formula, space group, method, non-SOC r2SCAN band gap [eV]
monoclinic C18H17ClFNOS, No. 4, r²SCAN, 2.95